Simulation summary

According to CCSD(T)//ωB97X-D3(BJ), the reaction of AlCl₃ with HI to form AlCl₂I and HCl in the gas phase (remark: the same calculation in ωB97M-V missed its lab check on activation energies; the saddle lies below the separated products; its basis overbinds saddles with such heavy atoms, so the barrier is probably too low) has an activation enthalpy at 298 K relative to the separated reactants on the singlet surface of 2.6 kJ/mol.
According to ωB97M-V//PBE0-D3(BJ), the gas-phase reaction Ta(NtBu)(NEt2)3 + HF → Ta(NtBu)F(NEt2)2 + HNEt2 (remark: not checked against measurements; the reactants first form a complex; the barrier from the reactants' complex may be much higher) has an apparent enthalpy barrier of the single step at 298 K, relative to infinitely separated reactants of -33.3 kJ/mol, a Gibbs free energy of activation at 298 K and 1 bar (one step, relative to separated reactants) of 14 kJ/mol, a Gibbs free energy of activation at 500 K and 1 bar (one step, relative to separated reactants) of 46 kJ/mol and a Gibbs free energy of activation at 700 K and 1 bar (one step, relative to separated reactants) of 78 kJ/mol.